DFT results

Crystal & Case & Theory & Remark & C_Q (e²qQ/h) of ¹¹⁵In [MHz] & EFG asymmetry parameter η \\
\hline
In-Ga-O in the amorphous phase (In:Ga at. ratio 2:1) & In atom (bonded to 5 O and 1 H; to 6 O without the defect; 2.12 Å from the defect) at an O vacancy holding one H (charge +1; as H on metal; the missing O was bonded to 4 In; nearest metals In at 2.0 Å, In at 2.2 Å, In at 2.3 Å, In at 2.6 Å and In at 3.6 Å) & r2SCAN & such values missed their lab check, which had only other elements; a learned potential made the glass; the sign means little, as η is near 1 & -208 & 0.93 \\
amorphous In-Ga oxide (In:Ga = 3:1) & In atom (with a share of the trapped electrons; neighbours O at 2.08, 2.11, 2.13 and 2.28 Å; nearest metal In at 2.94 Å; 1.83 Å from the defect) at an O vacancy (charge 0; the missing O was bonded to 3 In; nearest metals In at 1.6 Å, In at 1.8 Å, In at 2.3 Å, Ga at 3.6 Å and In at 3.8 Å) & LAK on r2SCAN geometries & such values missed their lab check, which had only other elements; a learned potential made the glass; the sign means little, as η is near 1 & -131 & 0.82 \\
amorphous In-Ga-Zn oxide (In:Ga:Zn = 2:3:1) & In atom (with a share of the trapped electrons; neighbours O at 2.14, 2.15, 2.19 and 2.23 Å; nearest metal In at 2.92 Å; 2.05 Å from the defect) at an O vacancy holding one H (charge -1; as H on metal; the missing O was bonded to 2 In and 2 Ga; nearest metals In at 1.6 Å, In at 2.1 Å, Ga at 2.2 Å, Ga at 2.3 Å and Zn at 3.4 Å) & HSE06 on r2SCAN geometries & such values missed their lab check, which had only other elements; a learned potential made the glass; metals trap two of the electrons, and in HSE06 such forms are almost never as stable as charge +1; the sign means little, as η is near 1 & 219 & 0.87 \\
In-Ga-Zn oxide (amorphous, 3:2:1 metal atomic ratio) & In atom (neighbours O at 2.14, 2.15, 2.17, 2.21 and 2.21 Å; H at 1.87 Å; nearest metal Ga at 3.08 Å; 1.87 Å from the defect) at an O vacancy holding one H (charge +1; as H on metal; the missing O was bonded to 2 In and 1 Ga; nearest metals In at 1.9 Å, In at 2.1 Å, Ga at 2.7 Å, Ga at 3.1 Å and Ga at 3.4 Å) & r2SCAN & such values missed their lab check, which had only other elements; a learned potential made the glass; the sign means little, as η is near 1 & 121 & 0.91 \\